ordered PbSn3Se3.5S0.5 [Cm]
functional: r2SCAN meta-GGA
ΔE_f: -0.5 eV/atom